Calculated properties

Calculations on Ru/Rh(111) (single adatom) with transition-state theory on PBEsol (remark: the same calculation in r2SCAN+rVV10 missed its lab check on barriers; functionals disagree on its spin) yield a hopping rate per path in the easiest direction at 25 °C of 3.8e+08 s⁻¹, a hopping rate per path in the easiest direction at 100 °C of 2.3e+09 s⁻¹, a hopping rate per path in the easiest direction at 250 °C of 1.7e+10 s⁻¹ and a hopping rate per path in the easiest direction at 400 °C of 5.3e+10 s⁻¹.